First-principles data

A neutral O interstitial in PtBi2 [P-3m1] (27-atom cell) was studied in r²SCAN (remark: doubtful), where its near-Fermi-level density of states (DOS, window half-width ≈ 0.4 eV) equals 0.534 states/eV per atom.
CoPS (cobalt phosphosulfide) [#29] was studied in PBEsol, where its ΔEf equals -0.73 eV/atom.